First-principles data

monoclinic hafnium(IV) oxide [#14], complex of a Mg atom occupying a Hf lattice site and a S atom occupying an O lattice site (Mg_Hf–S_O), charge +1, spin 1/2, on the O site with 3 Hf at a mean 2.08 Å, about C1 symmetry, nucleus: O with 3 Hf at 2.10 to 2.18 Å and 1 Mg at 2.13 Å, 2.92 Å from the atom with the most spin by r²SCAN on HSE06 geometries (remark: this charge is never the stable one) → local spin population from Voronoi analysis 0.023 electrons
HfZrO4 [Pc], La on Hf's site next to a vacancy of O, polar orthorhombic phase, Hf and Zr in alternate (001) planes, charge +2, spin 1/2, on the O site with 2 Hf and 1 Zr at a mean 2.11 Å, about C1 symmetry, nucleus: Hf with 7 O at 2.01 to 2.24 Å, 2.2 Å from the atom with the most spin by HSE06 hybrid DFT (remark: the defect's images may have set the spin's place) → local spin population from Voronoi analysis -0.018 electrons, PAW-sphere s spin population of the atom -0.001 electrons, l = 1 component of the spin population in the atom's PAW sphere -0.001 electrons, d-projected spin magnetization within the atom's PAW sphere -0.017 electrons
α-quartz silicon(IV) oxide [#154], complex of a Hf atom occupying a Si lattice site and Li at an interstitial site (Hf_Si–Li_i), charge 0, spin 1/2, about C2 symmetry, nucleus: Hf with 4 O at 1.94 to 2.05 Å, part of the defect and with the most spin by DD-PBE0 on HSE06 geometries (remark: this charge is never the stable one) → local spin population from Voronoi analysis 0.640 electrons
4H-SiC [P63mc], As on Si's site next to Si on C's site, 4H polytype, charge 0, spin 1/2, on the hexagonal site of C and the quasi-cubic site of Si, about Cs symmetry, nucleus: C with 4 Si at 1.89 Å, 3.56 Å from the atom with the most spin, mean of 2 alike by r²SCAN on HSE06 geometries (remark: this charge is never the stable one) → local spin population from Voronoi analysis 0.006 electrons
diamond cubic elemental silicon, complex of Sb at a substitutional site and Se at a substitutional site (Sb_Si–Se_Si), charge 0, spin 1/2, about C3v symmetry, nucleus: Si with 4 Si at 2.36 Å, 4.46 Å from the atom with the most spin, mean of 3 alike by DD-PBE0 on HSE06 geometries (remark: probably depends on the cell's size) → local spin population from Voronoi analysis 0.002 electrons
monoclinic zirconium(IV) oxide, complex of a La atom occupying a Zr lattice site and H at an interstitial site (La_Zr–H_i), charge -1, spin 1/2, about C1 symmetry, nucleus: Zr with 7 O at 2.06 to 2.28 Å, 3.58 Å from the atom with the most spin by DD-PBE0 on HSE06 geometries (remark: this charge is never the stable one) → local spin population from Voronoi analysis 0.014 electrons